First-principles data

Crystal, System, Theory, Remark, Result
bare Au(111), "ordered monolayer of the thiol C6H5F9S (R-SH → RS* + ½ H2, R = 1H,1H,2H,2H-perfluorohexyl), 3.43 molecules per nm², 1 per cell", rev-vdW-DF2, this kind of calculation missed its lab check; without the metal adatoms that real thiolates bind; such changes were mostly too negative; without the herringbone reconstruction, ΔΦ 0.20 eV
bare hexagonal La2O3(0001), "ordered monolayer of C6H6O (R-OH → RO* + H*, R = phenyl, H* on a surface anion), packing density 3.74 molecules/nm², 2 per supercell", optB88-vdW on rev-vdW-DF2 geometries, this kind of calculation missed its lab check; such changes were mostly too negative; includes a rearrangement of the surface, "work function shift ΔΦ on coating (vacuum-level step, excluding band bending) -0.72 eV"
"Si(110), with one H on each top Si atom", "ordered monolayer of the alkyne C12H5F17 (Si-H* + R-C≡CH → Si-CH=CHR*, R = 1H,1H,2H,2H-perfluorodecyl), 2.39 molecules per nm², 1 per cell", rev-vdW-DF2, this kind of calculation missed its lab check; such changes were mostly too negative, "work function shift ΔΦ on coating (vacuum-level step, excluding band bending) 0.54 eV"
clean wurtzite ZnO(10-10), "ordered monolayer of the alcohol C18H38O (R-OH → RO* + H*, R = octadecyl, H* on a surface anion), packing density 4.47 molecules/nm², 3 per supercell", rev-vdW-DF2, "this kind of calculation missed its lab check; such changes were mostly too negative; protons moved, so the layer isn't quite the equation's product", "work function shift ΔΦ on coating (vacuum-level step, excluding band bending) -0.98 eV"
clean Re(0001) single-crystal surface, "ordered monolayer of the amine C8H19N (R-NH2 → RNH2*, R = octyl), packing density 3.81 molecules/nm², 1 per supercell", optB88-vdW on rev-vdW-DF2 geometries, this kind of calculation missed its lab check; such changes were mostly too negative; noisy by about 0.05 eV, ΔΦ -2.62 eV
bare Ni(111), "ordered monolayer of the alkyne C14H26 (R-C≡CH → RCC* + ½ H2, R = dodecyl), 5.5 molecules per nm², 2 per cell", optB88-vdW on rev-vdW-DF2 geometries, this kind of calculation missed its lab check; such changes were mostly too negative; noisy by about 0.05 eV, ΔΦ -1.47 eV
"hydroxylated rutile SnO2(110), with 4.7 terminal OH and 4.7 bridging OH per nm²", "ordered monolayer of the aminosilane C10H17NSi (O-H* + R-SiMe2(NMe2) → O-SiMe2R* + HNMe2, R = phenyl), packing density 3.11 molecules/nm², 2 per supercell", r2SCAN+rVV10 on rev-vdW-DF2 geometries, this kind of calculation missed its lab check; sensitive to the slab's thickness; such changes were mostly too negative, "work function shift ΔΦ on coating (vacuum-level step, excluding band bending) -0.32 eV"
bare monoclinic ZrO2(-111), "ordered monolayer of the phosphonic acid C6H6F9O3P (R-PO(OH)2 → RPO3H* + H*, R = 1H,1H,2H,2H-perfluorohexyl, H* on a surface anion), 3.38 molecules per nm², 3 per cell", optB88-vdW on rev-vdW-DF2 geometries, this kind of calculation missed its lab check; such changes were mostly too negative, "work function shift ΔΦ on coating (vacuum-level step, excluding band bending) 0.49 eV"
clean Nb(110) single-crystal surface, "ordered monolayer of the thiol C6H6S (R-SH → RS* + ½ H2, R = phenyl), packing density 5.21 molecules/nm², 2 per supercell", BEEF-vdW on rev-vdW-DF2 geometries, this kind of calculation missed its lab check; such changes were mostly too negative, ΔΦ -1.82 eV
bare Pt(111), "ordered monolayer of the phosphonic acid C18H39O3P (R-PO(OH)2 → RPO3* + H2, R = octadecyl), 4.28 molecules per nm², 2 per cell", BEEF-vdW on rev-vdW-DF2 geometries, this kind of calculation missed its lab check; such changes were mostly too negative, ΔΦ -1.32 eV
clean Cu(100) single-crystal surface, "ordered monolayer of the phosphonic acid C11H26NO3P (R-PO(OH)2 → RPO3H* + ½ H2, R = 11-aminoundecyl), packing density 3.94 molecules/nm², 1 per supercell", optB88-vdW on rev-vdW-DF2 geometries, this kind of calculation missed its lab check; such changes were mostly too negative; noisy by about 0.05 eV, ΔΦ -2.37 eV
clean Ir(111) single-crystal surface, "ordered monolayer of the sulfonic acid C6H6O3S (R-SO3H → RSO3* + ½ H2, R = phenyl), packing density 4.49 molecules/nm², 2 per supercell", r2SCAN+rVV10 on rev-vdW-DF2 geometries, this kind of calculation missed its lab check; such changes were mostly too negative, ΔΦ -3.40 eV
clean Rh(111) single-crystal surface, "ordered monolayer of the sulfonic acid C6H6O3S (R-SO3H → RSO3* + ½ H2, R = phenyl), packing density 4.6 molecules/nm², 2 per supercell", r2SCAN+rVV10 on rev-vdW-DF2 geometries, this kind of calculation missed its lab check; such changes were mostly too negative, ΔΦ -2.74 eV
"bare WC(0001), ending in W", "ordered monolayer of the carboxylic acid C9H18O2 (R-COOH → RCOO* + ½ H2, R = octyl), 4.55 molecules per nm², 1 per cell", r2SCAN+rVV10 on rev-vdW-DF2 geometries, "this kind of calculation missed its lab check; such changes were mostly too negative; a carboxylate has bent over, and binds through its carbon too", ΔΦ -0.74 eV
bare (10-10) surface of AlN, "ordered monolayer of the thiol C6H6S (R-SH → RS* + H*, R = phenyl, H* on a surface anion), packing density 2.59 molecules/nm², 2 per supercell", rev-vdW-DF2, this kind of calculation missed its lab check; such changes were mostly too negative, "work function shift ΔΦ on coating (vacuum-level step, excluding band bending) -0.64 eV"
bare (100) surface of TiN, "ordered monolayer of the phosphonic acid C11H25O4P (R-PO(OH)2 → RPO3H* + ½ H2, R = 11-hydroxyundecyl), packing density 3.74 molecules/nm², 1 per supercell", optB88-vdW on rev-vdW-DF2 geometries, this kind of calculation missed its lab check; such changes were mostly too negative; noisy by about 0.05 eV, ΔΦ 1.09 eV
"bare tetragonal SrTiO3(001), SrO-ended", "ordered monolayer of the amine C12H27N (R-NH2 → RNH2*, R = dodecyl), packing density 3.3 molecules/nm², 1 per supercell", rev-vdW-DF2, this kind of calculation missed its lab check; such changes were mostly too negative, "work function shift ΔΦ on coating (vacuum-level step, excluding band bending) 0.19 eV"
(0001) face of beta-Si3N4 covered with 6.0 OH and 6.0 NH per nm², "ordered monolayer of the silanetriol C7H10O3Si (O-H* + R-Si(OH)3 → O-Si(OH)2R* + H2O, R = benzyl), packing density 4 molecules/nm², 2 per supercell", r2SCAN+rVV10 on rev-vdW-DF2 geometries, this kind of calculation missed its lab check; such changes were mostly too negative; the silanes aren't cross-linked, "work function shift ΔΦ on coating (vacuum-level step, excluding band bending) -1.16 eV"
clean Ag(111) single-crystal surface, "ordered monolayer of the thiol C11H24OS (R-SH → RS* + ½ H2, R = 11-hydroxyundecyl), packing density 3.97 molecules/nm², 2 per supercell", r2SCAN+rVV10 on rev-vdW-DF2 geometries, this kind of calculation missed its lab check; without the metal adatoms that real thiolates bind; such changes were mostly too negative, ΔΦ -0.30 eV
bare (110) surface of RuAl, "ordered monolayer of the alcohol C8H18O (R-OH → RO* + ½ H2, R = octyl), packing density 5.32 molecules/nm², 2 per supercell", r2SCAN+rVV10 on rev-vdW-DF2 geometries, this kind of calculation missed its lab check; r2SCAN+rVV10's magnetism here may be an artefact; such changes were mostly too negative, ΔΦ -2.22 eV
bare (10-10) surface of GaN, "ordered monolayer of the carboxylic acid C13H10O2 (R-COOH → RCOO* + H*, R = biphenyl-4-yl, H* on a surface anion), packing density 2.43 molecules/nm², 2 per supercell", r2SCAN+rVV10 on rev-vdW-DF2 geometries, this kind of calculation missed its lab check; such changes were mostly too negative, "work function shift ΔΦ on coating (vacuum-level step, excluding band bending) -1.20 eV"
"Al2O3(1-102) (α phase, clean surface)", "ordered monolayer of the alcohol C10H5F17O (R-OH → RO* + H*, R = 1H,1H,2H,2H-perfluorodecyl, H* on a surface anion), packing density 2.74 molecules/nm², 2 per supercell", optB88-vdW on rev-vdW-DF2 geometries, this kind of calculation missed its lab check; such changes were mostly too negative, "work function shift ΔΦ on coating (vacuum-level step, excluding band bending) 0.29 eV"
bare Ru(0001), "ordered monolayer of the carboxylic acid C12H22O2 (R-COOH → RCOO* + ½ H2, R = undec-10-enyl), 4.54 molecules per nm², 2 per cell", rev-vdW-DF2, this kind of calculation missed its lab check; such changes were mostly too negative, ΔΦ -1.44 eV
clean rutile GeO2(110), "ordered monolayer of the thiol C8H18S (R-SH → RS* + H*, R = octyl, H* on a surface anion), packing density 3.74 molecules/nm², 2 per supercell", optB88-vdW on rev-vdW-DF2 geometries, this kind of calculation missed its lab check; sensitive to the slab's thickness; such changes were mostly too negative, "work function shift ΔΦ on coating (vacuum-level step, excluding band bending) -1.83 eV"